Computed values

Calculations on KSc<sub>2</sub>F<sub>7</sub> (potassium scandium fluoride) in Cmmm, #65 with PBE0 yield a volume of 14.1 Å³ per atom.
Calculations on ZrO2 in Cmcm with PBE yield a density of 3.03 g/cm³, an energy above competing phases of 126 meV/atom and a cohesive energy of 7.44 eV/atom. Measurements on ZrO2 (monoclinic, P21/c) find a density of 5.83 g/cm³ (theoretical density). Measurements on ZrO2 (phase not stated) find a cohesive energy of 7.573 eV per atom (heats of formation).